DFT results

When PtTeSe on PtSSe is calculated with r2SCAN+rVV10 with HSE06 band edges (remark: this method failed a lab check: barrier for holes), the hole barrier from the lower sheet into the upper is -0.434 eV.
We ran r2SCAN+rVV10 with HSE06 band edges on a bilayer with Mo$_{0.5}$W$_{0.5}$S$_2$ on top of SnSb$_2$Te$_4$ (remark: this method failed a lab check: barrier for holes) and found that its hole barrier from the lower sheet into the upper is 1.00 eV.
When Mo0.5W0.5Te2 on WSSe is calculated with r2SCAN+rVV10 with HSE06 band edges (remark: this method failed a lab check: barrier for holes), the hole barrier from the lower sheet into the upper is -0.297 eV.
When WTeS on PtTeSe is calculated with r2SCAN+rVV10 with HSE06 band edges (remark: this method failed a lab check: barrier for holes), the hole barrier from the lower sheet into the upper is 0.373 eV.